| Compound | Space group | Case | Theory | Remark | Result |
|---|---|---|---|---|---|
| CuCNS | P63mc | Se substituting for N, 1 in 8 | DFT (PBEsol) | - | net spin moment of the cell 0.999 μB; largest spin moment on one atom 0.277 μB |
| Ti2TaNi2Al5 | P4/mbm | (100) surface, 8.6 Å film | r2SCAN meta-GGA | - | surface energy 1.72 J/m² |
| V2W3C2N3 | P3m1, #156 | Mo_W (site 3 of 3), 1 out of 12 | r2SCAN meta-GGA | - | substitution energy -0.21 eV |
| NbMoPd4 | Pmmm, #47 | (1 1 0) surface, 4.5 Å thick | PET-MAD-S 1.6 (machine-learned potential) | - | surface energy 1.84 J/m² |
| Rh2Cu5 | C2/c | - | DFT (PBEsol) | - | density of states within about 0.4 eV of the Fermi level 0.973 states/eV per atom; shear modulus (Hill average) 58.23 GPa; Young's modulus (Hill average) 159.0 GPa; Poisson's ratio (Hill average) 0.365; longitudinal speed of sound in a polycrystal 5.168 km/s; transverse speed of sound in a polycrystal 2.382 km/s |
| TiSnPt2Se8 | P-1, #2 | Cl_Se (site 4 of 4), 1 out of 16 | rVV10 | - | substitution energy -1.27 eV |
| xifengite (Fe5Si3) | - | Rh_Si, 1 out of 12 | BEEF-vdW | doubtful: the cells may differ in a second way, such as a distortion that only some of them made, so their differences needn't come from the stated change | density of states within about 0.4 eV of the Fermi level 0.819 states/eV per atom; spin polarisation near the Fermi level -47.08 %; net spin moment of the cell 37.13 μB; largest spin moment on one atom 2.631 μB |
| HfSi2C3 | Imm2, #44 | - | HISS | - | calculated band gap 1.61 eV |
| ordered CdS0.75Te0.25 | P-4m2, #115 | neutral V_S (site 1 of 2), 32-site supercell | r2SCAN meta-GGA | - | mean outward shift of the defect site's first shell of neighbours -0.236 Å; largest shift of a host atom 0.707 Å |
| UO2Br | Cmcm, #63 | 2D sheet, 1-layer | rev-vdW-DF2+U | - | electron affinity 5.72 eV |
| Zr2S3 | C2/m, #12 | - | DFT (PBEsol) | - | calculated band gap 0.00 eV |
| Sc4GaAlN2 | P-6m2 | - | HSE06 hybrid DFT | - | calculated band gap 0.00 eV |
| YScTa2Ir4Sb3P | Pm, #6 | - | PET-OMAD-S (machine-learned potential) | - | transverse speed of sound in a polycrystal 2.319 km/s; elastic Debye temperature 284.6 K |
| ordered Sc0.875Al0.125N | P2/m, #10 | neutral V_Sc (site 3 of 5), 32-site supercell | BEEF-vdW | doubtful: the moment doesn't fit the electron count, so bands are partly filled on this k-mesh | net spin moment of the cell 1.436 μB; largest spin moment on one atom 0.195 μB |
| ScZr5Rh6 | Cmmm, #65 | (0 1 0) surface, 20.7 Å thick | mBEEF | - | work function 3.95 eV |
| Nb5W2Mo5 | C2/m | - | optB88-vdW | - | density of states within about 0.4 eV of the Fermi level 0.613 states/eV per atom |
| Sc3HfZr2Ir6 | Cmmm, #65 | - | r2SCAN meta-GGA | - | density 13.30 g/cm³; mean distance to the nearest neighbour 2.815 Å; lattice constant a 4.429 Å; lattice constant b 13.28 Å; lattice constant c 7.001 Å; mean distance from Hf to its 14 nearest neighbours 3.003 Å |
| ZrSn3S8 | P-3m1, #164 | P_S (site 4 of 4), 1 out of 24 | Hartree-Fock | - | calculated widest gap near the Fermi level 7.125 eV; calculated gap between filled and empty levels 7.125 eV |
| MnPt3O8 | - | neutral O vacancy (next to 1 Mn and 2 Pt) in a sheet, 36-atom cell | r2SCAN+rVV10 | not the ground state | ionization energy 7.42 eV |
| Y3PSb2 | I4/mmm, #139 | (1 0 0) surface, 8.4 Å thick | r2SCAN+rVV10+SOC | doubtful: it includes the strain energy of another functional's geometry | surface energy 1.28 J/m² |
| cubic Rb3Bi | Fm-3m, #225 | (1 1 0) surface, 15.8 Å thick | HISS+SOC | - | calculated band gap 0.00 eV |
| Hf2Fe3Sn | P63/mmc, #194 | (10-10) surface, 8.8 Å thick | DFT (PBEsol) | - | mean distance to the nearest neighbour 2.493 Å; distance between the film's outermost nuclei 7.462 Å; shortest distance between two atoms 2.099 Å |
| VCr5 | Cmmm, #65 | (0 1 0) surface, 18.0 Å thick | DFT-LDA | - | work function 4.45 eV |
| TiMnFeAl | F-43m, #216 | (1 1 0) surface, 8.2 Å thick | DFT (PBEsol) | doubtful | mean distance to the nearest neighbour 2.428 Å; distance between the film's outermost nuclei 6.454 Å; shortest distance between two atoms 2.369 Å |
| SrSc4Ni5 | P4/mmm, #123 | (1 1 0) surface, 6.8 Å thick | HSE12 | doubtful: it includes the strain energy of another functional's geometry | surface energy 1.11 J/m² |
| TaVN | P3m1, #156 | neutral N_i, 27-site supercell | r2SCAN meta-GGA | - | density of states within about 0.4 eV of the Fermi level 0.554 states/eV per atom |
| Zr2Co3Si5 | C2/c | neutral Si-on-Co antisite (5-fold site), 40-atom cell, from the pure elements | HSE06 hybrid DFT | doubtful: it includes the strain energy of another functional's geometry | formation energy 2.74 eV |
| AlGa4NP4 | Cm, #8 | - | SCAN | doubtful: it includes the strain energy of another functional's geometry | energy of mixing from Ga5NP4 and Al5NP4 in the Imm2 structure -12.66 meV/atom |
| SrGe2P2 | R-3m, #166 | - | HSE06 hybrid DFT | - | density of states within about 0.4 eV of the Fermi level 0.059 states/eV per atom |
| Ge4HfSnO8 | P2/m, #10 | neutral V_Ge (site 2 of 2), 42-site supercell | r2SCAN meta-GGA | - | calculated widest gap near the Fermi level 1.035 eV; calculated gap between filled and empty levels 0.221 eV |
| Cs2OsCl5Br | I4mm, #107 | - | SevenNet-l3i5 (machine-learned potential) | - | elastic constant C44 4.49 GPa; Poisson's ratio (Hill average) 0.319; longitudinal speed of sound in a polycrystal 1.865 km/s; transverse speed of sound in a polycrystal 0.962 km/s; elastic Debye temperature 99.09 K |
| Pd4Zn2GaSn | P4/mmm, #123 | Cd_Zn (14-fold site), 1 out of 8 | r2SCAN meta-GGA | - | density of states within about 0.4 eV of the Fermi level 0.347 states/eV per atom |